Computed values

NaLa3Tl4 (space group Im-3m) / r²SCAN / theoretical density: 8.50 g cm⁻³ / decomposition energy (negative if stable): 21 meV per atom / cohesive energy of the solid: 3.10 eV/atom / density of states at the Fermi energy: 0.76 per eV per atom
FeSi-type OsSi(111) surface / r²SCAN (remark: may be polar) / surface energy per unit area: 2.54 J m-2
double perovskite Sr2ScNbO6(010) surface (space group P21/c, monoclinic) / r²SCAN / surface energy per unit area: 1.32 J m-2
La2OsC (space group P4/mbm) / r²SCAN / net magnetic moment μ: 0.00 μB/atom
Sr3MgZrO6 (space group R-3c, rhombohedral) / HSE / calculated VBM–CBM gap: 5.61 eV
Fe8Ga (space group I4/mmm, tetragonal) / r²SCAN / average volume per atom: 12.0 Å3/atom
Ca6ZrO8 (space group Fmmm, orthorhombic) / r²SCAN / bulk modulus B: 114 GPa
CsRbSiTe3 (space group P-1) / GGA-PBEsol / net magnetic moment μ: 0.00 μB/atom
Sn3Ge20 (space group Pm-3n, cubic) / r2SCAN+rVV10 / average volume per atom: 27.4 Å3/atom
MgBe3Te2Se2 (space group Pmn21, orthorhombic) / r2SCAN+rVV10 / bulk modulus B: 62 GPa
Nd3InB24 (space group Im-3m, cubic) / r²SCAN (remark: 4f moments left out) / net magnetic moment μ: 0.00 μB/atom
ordered Hf0.5Ti0.5S3 (space group Pm, monoclinic) / r2SCAN+rVV10 / formation enthalpy: -1.27 eV/atom
CsAgZrTe2S(011) surface (space group P21/m, monoclinic) / r2SCAN+rVV10 / surface energy per unit area: 0.48 J m-2
TlSc13Te20 (space group C2/m, monoclinic) / r2SCAN+rVV10 / average volume per atom: 31.4 Å3/atom
Mn4Fe4Si7 (space group I4/mmm, tetragonal) / r²SCAN / maximum on-site magnetic moment: 3.30 μ_B / saturation magnetic polarisation J_s: 1.09 T / abs(P(E_F)): 26 % / FM stabilisation energy against the most favourable competing order: 9 meV per magnetic atom
Mg4(CN2)3Cl2 (space group P-3m1, trigonal) / r2SCAN+rVV10 / energy barrier for interlayer sliding: 0.84 meV Å⁻²
Nb7Sb (space group I4/mmm) / r²SCAN / calculated VBM–CBM gap: 0.00 eV
LaYSe3 (space group Pnma, orthorhombic) / the study of doping limits (r2SCAN+rVV10, against HSE06's band edges) / E_pin(p-type) − E_VBM: -0.29 eV / n-type Fermi-level limit below E_C: -0.30 eV
AgBi9Nb4W4O36 (space group Pm, monoclinic) / r²SCAN / net magnetic moment μ: 0.00 μB/atom
ZrTaCN (space group P4/mmm, tetragonal) / r²SCAN / formation enthalpy: -1.23 eV/atom
K9Ni5Sn5O19 (space group P1) / r2SCAN+U / maximum on-site magnetic moment: 1.71 μ_B / saturation magnetic polarisation J_s: 0.00 T / FM stabilisation energy against the most favourable competing order: -1 meV per magnetic atom
Cs2Ge2O3 (space group I213, cubic) / r2SCAN+rVV10 / formation enthalpy: -1.62 eV/atom
Hf8N (space group Pnnm), (012) surface / r²SCAN / work function Φ: 3.48 eV
CaGe(BO3)2 (space group R-3c) / r²SCAN / theoretical density: 3.80 g cm⁻³ / decomposition energy (negative if stable): 11 meV per atom / cohesive energy of the solid: 6.13 eV/atom